formula  space group  functional  net magnetic moment [μB per atom]
KOH·H2O  P21  HSE06+D3  0.00